## Ag1 Au1 S2 (P2_1/c), V_Au×, 32-atom cell, from the pure elements
vdW-DF3-opt1 results
remark: doubtful: it includes the strain energy of another functional's geometry
defect formation energy: 2.08 eV